When the gas-phase reaction Zr(OMe)4(PH3) → Zr(OMe)4 + PH3 is calculated with PBE0-D3(BJ) (remark: not checked against measurements), the bond dissociation enthalpy at 298 K is 13.6 kJ/mol and the reaction entropy at 298 K and 1 bar is 108 J/(mol K).
We ran PBE0-D3(BJ) on the gas-phase reaction TiMe → Ti + Me (remark: a ground state's spin is unsure) and found that its bond dissociation enthalpy at 298 K is 246.5 kJ/mol and its reaction entropy at 298 K and 1 bar is 113 J/(mol K).
We ran CCSD(T)//PBE0-D3(BJ) on the gas-phase reaction WCp2H2 → WCpH2 + Cp (remark: not checked against measurements; a ground state's spin is unsure) and found that its bond dissociation enthalpy at 298 K is 551.1 kJ/mol.
We ran ωB97M(2)//PBE0-D3(BJ) on the gas-phase reaction Cr(PF3)5 → Cr(PF3)4 + PF3 (remark: this method missed its lab check) and found that its bond dissociation enthalpy at 298 K is 188.5 kJ/mol.
We ran ωB97M-V//PBE0-D3(BJ) on the gas-phase reaction BH2(NiPr2) → BH2 + NiPr2 (remark: not checked against measurements) and found that its bond dissociation enthalpy at 298 K is 552.1 kJ/mol, its Gibbs energy of reaction at 298 K and 1 bar is 497 kJ/mol, its Gibbs energy of reaction at 500 K and 1 bar is 460 kJ/mol and its Gibbs energy of reaction at 700 K and 1 bar is 422 kJ/mol.
When the gas-phase reaction Mo(CO)5(PH3) → Mo(CO)4(PH3) + CO is calculated with CCSD(T)//PBE0-D3(BJ), the bond dissociation enthalpy at 298 K is 160.1 kJ/mol.
We ran PBE0-D3(BJ) on the gas-phase reaction Ti(NMe2)3(iPr-amd) → Ti(NMe2)3 + iPr-amd (iPr-amd: N,N'-diisopropylacetamidinato) (remark: not checked against measurements) and found that its bond dissociation enthalpy at 298 K is 366.6 kJ/mol and its reaction entropy at 298 K and 1 bar is 232 J/(mol K).
When the gas-phase reaction SnMe3(acac) → SnMe2(acac) + Me (acac: acetylacetonato) is calculated with r2SCAN-D4//PBE0-D3(BJ), the bond dissociation enthalpy at 298 K is 249.3 kJ/mol.
When the gas-phase reaction Si(CH2SiMe3)Cl3 → SiCl3 + CH2SiMe3 is calculated with PBE0-D3(BJ), the bond dissociation enthalpy at 298 K is 383.8 kJ/mol and the reaction entropy at 298 K and 1 bar is 204 J/(mol K).
We ran ωB97M(2)//PBE0-D3(BJ) on the gas-phase reaction Ni(CO)2 → Ni(CO) + CO (remark: this method missed its lab check) and found that its bond dissociation enthalpy at 298 K is 204.6 kJ/mol.
We ran r2SCAN-D4//PBE0-D3(BJ) on the gas-phase reaction BCl2(iPr-amd) → BCl2 + iPr-amd (iPr-amd: N,N'-diisopropylacetamidinato) (remark: not checked against measurements) and found that its bond dissociation enthalpy at 298 K is 484.7 kJ/mol.
We ran CCSD(T)//PBE0-D3(BJ) on the gas-phase reaction MgCl → Mg + Cl (remark: not checked against measurements) and found that its bond dissociation enthalpy at 298 K is 305.6 kJ/mol.
We ran r2SCAN-D4//PBE0-D3(BJ) on the gas-phase reaction SbH2(NMe2) → SbH2 + NMe2 (remark: not checked against measurements) and found that its bond dissociation enthalpy at 298 K is 179.3 kJ/mol.
When the gas-phase reaction WCl5(NH2) → WCl4(NH2) + Cl is calculated with ωB97M(2)//PBE0-D3(BJ), the bond dissociation enthalpy at 298 K is 189.4 kJ/mol.
When the gas-phase reaction BCl2(SH) → BCl2 + SH is calculated with CCSD(T)//PBE0-D3(BJ) (remark: not checked against measurements), the bond dissociation enthalpy at 298 K is 432.9 kJ/mol.
When the gas-phase reaction ScBr3 → ScBr2 + Br is calculated with r2SCAN-D4//PBE0-D3(BJ) (remark: not checked against measurements), the bond dissociation enthalpy at 298 K is 435.8 kJ/mol.